DFT results

Q: What does r2SCAN+rVV10 give for SiH3(NMe2) adsorbed on bare Ta(110) (coverage 0.81 per nm², intact) (remark: at best metastable, as a reacted form is lower in r2SCAN+rVV10)?
A: The shortest Si(adsorbate)-Ta(surface) bond length is 2.63 Å, the shortest N(adsorbate)-Ta(surface) bond length is 2.26 Å, the shortest H(adsorbate)-Ta(surface) bond length is 1.89 Å, the maximum change in Si–H bond length upon adsorption is 0.214 Å, the maximum change in Si–N bond length upon adsorption is 0.156 Å and the maximum change in C–N bond length upon adsorption is 0.032 Å.

Q: What does rev-vdW-DF2 give for SiHF2 adsorbed on Si-terminated TaSi2(10-12)?
A: The shortest adsorbate-to-substrate Si–Ta bond distance is 2.60 Å, the shortest bond between an Si atom of the adsorbate and an Si atom of the surface is 2.79 Å, the shortest adsorbate-to-substrate H–Ta bond distance is 1.93 Å, the longest F–Si bond in the adsorbed species is 1.63 Å and the length of the Si–H bond in the adsorbed state is 1.65 Å.